Calculations on the O–vacancy complex (O_Se–V_W) in 2H-WSe2 (2H polytype, at the measured lattice, charge -2, C1 but nearly Cs symmetry, atom: the defect's O, with 2 W as neighbours) with DFT (r2SCAN) (remark: the ground state's spin is unsure) yield a single-atom (Einstein) wavenumber (stiffest axis, with all other atoms held) of 586 cm-1, a single-atom (Einstein) wavenumber (middle axis, with all other atoms held) of 453 cm-1 and a single-atom (Einstein) wavenumber (softest axis, with all other atoms held) of 299 cm-1. With DFT (r2SCAN), we obtain for N on O's site next to a vacancy of O in cubic Y2O3 (space group Ia-3) (charge 0, C1 symmetry, atom: the defect's N, with 4 Y as neighbours) a single-atom (Einstein) wavenumber (stiffest axis, with all other atoms held) of 588 cm-1, a single-atom (Einstein) wavenumber (middle axis, with all other atoms held) of 460 cm-1 and a single-atom (Einstein) wavenumber (softest axis, with all other atoms held) of 449 cm-1. Calculations on As on Ga's site next to interstitial H in zinc-blende GaAs (space group F-43m) (charge +1, C3v symmetry, atom: the defect's H, with 1 As as neighbours) with DFT (r2SCAN) yield a single-atom (Einstein) wavenumber (stiffest axis, with all other atoms held) of 2095 cm-1, a single-atom (Einstein) wavenumber (middle axis, with all other atoms held) of 729 cm-1 and a single-atom (Einstein) wavenumber (softest axis, with all other atoms held) of 728 cm-1. With DFT (r2SCAN), we obtain for the Si–vacancy complex (Si_Sb–V_Sb) in gallium antimonide GaSb (charge +2, Cs symmetry, atom: the defect's Si, with 4 Ga as neighbours) a single-atom (Einstein) wavenumber (stiffest axis, with all other atoms held) of 345 cm-1, a single-atom (Einstein) wavenumber (middle axis, with all other atoms held) of 333 cm-1 and a single-atom (Einstein) wavenumber (softest axis, with all other atoms held) of 282 cm-1. With DFT (r2SCAN), we obtain for the N–H complex (N_C–H_i) in cubic diamond (C) (charge +1, C3v symmetry, atom: the defect's N, with 1 H and 3 C as neighbours) a single-atom (Einstein) wavenumber (stiffest axis, with all other atoms held) of 1007 cm-1, a single-atom (Einstein) wavenumber (middle axis, with all other atoms held) of 897 cm-1 and a single-atom (Einstein) wavenumber (softest axis, with all other atoms held) of 879 cm-1. Calculations on Ga on Al's site next to Si on Al's site in α-Al2O3 (space group R-3c) (charge +1, C1 symmetry, atom: the defect's Si, with 6 O as neighbours) with RPBE at r2SCAN's lattice yield a single-atom (Einstein) wavenumber (stiffest axis, with all other atoms held) of 533 cm-1. Calculations on the H–O complex (H_i–O_i) in polar orthorhombic HfO2 (space group No. 29) (charge -3, C1 symmetry, atom: the defect's H, with 3 Hf and 3 O as neighbours) with DFT (r2SCAN) yield a single-atom (Einstein) wavenumber (stiffest axis, with all other atoms held) of 1685 cm-1, a single-atom (Einstein) wavenumber (middle axis, with all other atoms held) of 1278 cm-1 and a single-atom (Einstein) wavenumber (softest axis, with all other atoms held) of 957 cm-1. With DFT (r2SCAN), we obtain for the Si–vacancy complex (Si_Ga–V_Ga) in gallium phosphide GaP (charge -2, Cs symmetry, atom: the defect's Si, with 4 P as neighbours) a single-atom (Einstein) wavenumber (stiffest axis, with all other atoms held) of 388 cm-1, a single-atom (Einstein) wavenumber (middle axis, with all other atoms held) of 352 cm-1 and a single-atom (Einstein) wavenumber (softest axis, with all other atoms held) of 351 cm-1. Calculations on the P–Ti complex (P_C–Ti_Si) in 4H-SiC (space group No. 186) (4H polytype, charge +1, C3v symmetry, atom: the defect's P, with 3 Si and 1 Ti as neighbours) with RPBE at r2SCAN's lattice yield a single-atom (Einstein) wavenumber (stiffest axis, with all other atoms held) of 444 cm-1. With DFT (r2SCAN), we obtain for Si on Al's site next to a vacancy of Al in zinc-blende AlAs (space group F-43m) (charge -2, Cs symmetry, atom: the defect's Si, with 4 As as neighbours) a single-atom (Einstein) wavenumber (stiffest axis, with all other atoms held) of 357 cm-1, a single-atom (Einstein) wavenumber (middle axis, with all other atoms held) of 324 cm-1, a single-atom (Einstein) wavenumber (softest axis, with all other atoms held) of 323 cm-1 and a single-atom (Einstein) wavenumber (stiffest axis, with all other atoms held, 64-site cell, one k-point) of 355 cm-1. With PBEsol at r2SCAN's lattice, we obtain for the S–Ni complex (S_Si–Ni_i) in Si (charge 0, Cs symmetry, atom: the defect's S, with 1 Ni and 3 Si as neighbours) a single-atom (Einstein) wavenumber (stiffest axis, with all other atoms held, 64-site cell, one k-point) of 336 cm-1. Calculations on the Al–F complex (Al_La–F_O) in hexagonal La2O3 (space group No. 164) (charge +1, at a 6-fold site of O, Cs symmetry, atom: the defect's Al, with 4 O as neighbours) with DFT (r2SCAN) yield a single-atom (Einstein) wavenumber (stiffest axis, with all other atoms held) of 505 cm-1, a single-atom (Einstein) wavenumber (middle axis, with all other atoms held) of 502 cm-1 and a single-atom (Einstein) wavenumber (softest axis, with all other atoms held) of 454 cm-1.